Calculations on a substitutional Sb impurity at the Se site (SbSe) in 1T-HfSe$_2$ (on 1 of 18 sublattice sites) with PBE (remark: doubtful) yield a net spin moment of the cell of 0.000 μB and a largest spin moment on one atom of 0.000 μB.